First-principles data

Q: What does r²SCAN+rVV10 give for the band of the antisymmetric C-H stretch of CH3 bonded to C (the higher in wavenumber of 2 such; 4 modes per cell) at the reacting site after the step Si-H* + Ir(acac)3 → Si-Ir(acac)2* + Hacac on Si(100)-(2×1) with the dangling bond of each dimer atom saturated by H (slab model with a cell area of 1.2 nm²) (remark: the product may have lower forms)?
A: The minimum harmonic wavenumber among the band's modes is 3130 1/cm and the harmonic wavenumber of the highest mode in the band is 3159 1/cm.